Simulation summary

r²SCAN gives Pt₃Rh (Pm3̄m, #221) a resistivity at 300 K of 10.4 μΩ cm. r²SCAN gives In2Ga2N3As (Cm) a volume of 16.0 Å³ per atom.